{"compound": "(10-10)-oriented BaPt5 surface", "space_group": "P6/mmm, no. 191", "system": "a half layer of BaPt termination above Pt", "method": "r2SCAN", "surface energy [J/m²]": 1.5}